Task: estimate the DFT (r2SCAN) result for Y5Rh4Pt (P4/mmm).
Answer: G 33.2 GPa, Young's modulus (Y) 91.0 GPa, Poisson's ratio σ 0.37, ρ 8.65 g cm⁻³, bulk modulus under hydrostatic loading 118 GPa and universal anisotropy 0.17

Q: What does DFT (r2SCAN) give for Ti4C3 (C2/m)?
A: The G is 134 GPa, the Young's modulus (Y) is 328 GPa, the Poisson's ratio σ is 0.23, the ρ is 4.68 g cm⁻³, the bulk modulus under hydrostatic loading is 202 GPa and the universal anisotropy is 0.07.

Task: estimate the DFT (r2SCAN) result for Sc7Ge2Te2 (Imm2).
Answer: G 43.3 GPa, Young's modulus (Y) 109 GPa, Poisson's ratio σ 0.26, ρ 4.81 g cm⁻³, bulk modulus under hydrostatic loading 77.4 GPa and universal anisotropy 0.36

Q: What does DFT (r2SCAN) give for MgCdSi2As4 (I-4)?
A: The G is 33.5 GPa, the Young's modulus (Y) is 86.2 GPa, the Poisson's ratio σ is 0.29, the ρ is 4.32 g cm⁻³, the bulk modulus under hydrostatic loading is 66.8 GPa and the universal anisotropy is 0.81.